compound & symmetry & case & theory & result \\
\hline
tetragonal AgPS$_3$ & P4$_2$/mnm & - & hybrid DFT (HSE06) & calculated least direct gap 2.71 eV; calculated band gap with spin-orbit coupling 2.51 eV \\
trigonal RbHoS$_2$O$_8$ & P-3 & - & DFT (r2SCAN) & distance to the next valence band 0.00 eV \\
Na2MgZnF6 & P21/c & - & DFT (r2SCAN) & mean electron mass 0.55 m_e \\
monoclinic HfTl$_2$I$_4$Br$_2$ & C2/m & - & r2SCAN+rVV10 & electron mass (along b) 0.65 m_e; electron mass (at 19° from c) 1.1 m_e; electron mass (at 19° from the normal to the bc plane) 6.3 m_e \\
orthorhombic IrRb$_3$O$_2$ & Pnnm & - & r2SCAN+rVV10 & volume 25 Å³/atom \\
orthorhombic AlGaN$_2$ & Pmc2$_1$ & - & DFT (r2SCAN) & mean Bader charge (Ga) 1.65 e; mean Bader charge (Al) 2.49 e; mean Bader charge (N) -2.07 e \\
MnRuRh4 & P4/mmm & - & DFT (r2SCAN) & electrons per atom (filled shells, Mn 3d) 5.5; band centre from the Fermi level (filled shells, Mn 3d) -3.03 eV; electrons per atom (filled shells, Ru 4d) 7.1; band centre from the Fermi level (filled shells, Ru 4d) -3.18 eV; electrons per atom (filled shells, Rh 4d) 8.2; band centre from the Fermi level (filled shells, Rh 4d) -2.99 eV \\
rhombohedral Nb$_3$HfCa$_4$N$_8$ & R-3m & - & DFT (r2SCAN) & resistivity times mean free path along worst axis 25.2 ×10⁻¹⁶ Ω m² \\
TiSn2O4 & P42/mbc & 119Sn Mössbauer spectrum & DFT (r2SCAN) & isomer shift against CaSnO3 or SnO2 (Sn) 2.99 mm/s; quadrupole splitting (Sn) 1.98 mm/s; field gradient Vzz (Sn) -23.3 ×10²¹ V/m²; field gradient's asymmetry (Sn) 0.37 \\
rhombohedral La$_3$PbO$_6$ & R-3 & - & hybrid DFT (HSE06) & calculated least direct gap 3.09 eV; calculated band gap with spin-orbit coupling 2.93 eV; calculated least direct gap with spin-orbit coupling 3.10 eV \\
orthorhombic Pt$_6$Ni$_5$Fe & Immm & - & DFT (r2SCAN) & mean Bader charge (Fe) 0.94 e; mean Bader charge (Ni) 0.40 e; mean Bader charge (Pt) -0.49 e \\
TmNiAl2 & Cmcm & - & DFT (r2SCAN) & permittivity at 633 nm (ε1) -2.2; permittivity at 633 nm (ε2) 21 \\
LaBC & P212121 & - & DFT (r2SCAN) & energy of formation -0.5 eV/atom \\
tetragonal PtLaGe & I4$_1$md & - & DFT (r2SCAN) & plasma frequency 3.04 eV; rms Fermi velocity 3.76 ×10⁵ m/s; resistivity times mean free path 22.2 ×10⁻¹⁶ Ω m²; lowest plasma frequency 2.65 eV; highest plasma frequency 3.22 eV; resistivity times mean free path along best axis 19.9 ×10⁻¹⁶ Ω m² \\
KGeH3 & P21/m & - & DFT (r2SCAN) & energy of formation -0.2 eV/atom \\
cubic FeHfSb & F-43m & - & DFT (r2SCAN) & states at the Fermi level per eV per atom of its element (Hf 5d) 0.26; states at the Fermi level per eV per atom of its element (Fe 3d) 0.74; states at the Fermi level per eV per atom of its element (Sb 5s) 0.007; states at the Fermi level per eV per atom of its element (Sb 5p) 0.051 \\